r²SCAN+rVV10 gives P21/c Co2Al9(001) on P63/mmc Ru(10-10), fit 2 a work of separation of 4.67 J/m², a smallest cross-interface atomic separation of 2.37 Å and a Φ(film) − Φ(substrate) of -0.721 eV.

r²SCAN+rVV10 gives ZrRu (100)/BaHBr (001) a smallest cross-interface atomic separation of 2.66 Å and an interface dipole potential step ΔV of 0.114 eV.

r2SCAN predicts that SrCa<sub>2</sub>Au (Pnma) has a W<sub>ad</sub> on α-Al2O3(0001) (r2SCAN) of 1.67 J/m².

r²SCAN+rVV10 gives BeTe (110)/GaP (110) a work of separation of 1.63 J/m², a smallest cross-interface atomic separation of 2.13 Å and an interface dipole potential step ΔV of -0.173 eV.

r²SCAN+rVV10 gives the interface between Re (0001) and B-type pentoxide-type Ta<sub>2</sub>O<sub>5</sub> (110) (remark: this method failed a lab check: a work of adhesion's change between two substrates) a work of separation of 1.50 J/m², a work of adhesion (lesser of the work of separation and twice the metal surface energy) of 1.50 J/m² and a Young contact angle θ<sub>Y</sub> of 122 °.

r²SCAN+rVV10 with HSE06 band edges predicts that Fm-3m Ag(100) on I4/mcm TlSe(110), fit 3 (remark: this method failed a lab check: a barrier's change between two metals on one substrate) has an electron injection barrier of 0.258 eV and a hole injection barrier of 0.265 eV.

r²SCAN+rVV10 gives Cs<sub>2</sub>HgO<sub>2</sub> (001)/hexagonal MoTe<sub>2</sub> (0001) a work of separation of 0.250 J/m², a smallest cross-interface atomic separation of 3.99 Å and an interface dipole potential step ΔV of -1.63 eV.

r²SCAN+rVV10 with HSE06 band edges predicts that F-43m ZnSe(110) on R-3m Sr2NBr(10-14) has a hole barrier from the film into the substrate of -0.375 eV and an electron barrier from the substrate into the film of -0.912 eV.

r²SCAN+rVV10 gives TiN(001) on SrO(001) (rock salt structure) (remark: this method failed a lab check: a work of adhesion's change between two substrates) a work of separation of 0.760 J/m², a work of adhesion (lesser of the work of separation and twice the metal surface energy) of 0.756 J/m² and a Young contact angle θ<sub>Y</sub> of 125 °.

HSE06 + SOC predicts that InP/Hg0.5Zn0.5Se on InP(110) has a hole barrier from the first layer into the second layer of 0.0396 eV, a calculated energy gap of the first layer of 1.38 eV and a calculated energy gap of the second layer of 0.850 eV.

HSE06 + SOC predicts that the Ge/GaAs<sub>0.5</sub>P<sub>0.375</sub>Sb<sub>0.125</sub> heterojunction on a (110) GaAs substrate has a hole barrier from the first layer into the second layer of 0.471 eV, a calculated energy gap of the first layer of 0.711 eV and a calculated energy gap of the second layer of 1.35 eV.

r²SCAN+rVV10 with HSE06 band edges gives Cmc21 SrBi2Ta2O9(100) on Cmce Bi2TeO6(010) a hole barrier from the film into the substrate of 0.120 eV and an electron barrier from the substrate into the film of 0.890 eV.